Compound, Case, Functional, Remark, Axial nickel-61 hyperfine coupling constant b (convention A∥ = a + 2b) [MHz]
A-type La2O3, "Ni_La center, charge +1, spin 2, about Cs symmetry, nucleus: Ni with 4 O at 1.86 to 1.93 Å, part of the defect and with the most spin", PBEsol on HSE06 geometries, "transition-metal guests' couplings missed their lab check; a lower, rearranged state exists; the orbital term is left out, and may be large", 11.2
anatase (TiO2), "Ni_Ti center, charge -2, spin 1, about D2d symmetry, nucleus: Ni with 6 O at 2.01 to 2.09 Å, part of the defect and with the most spin", DFT-HSE06, "transition-metal guests' couplings missed their lab check; the orbital term is left out, and may be large", 0.15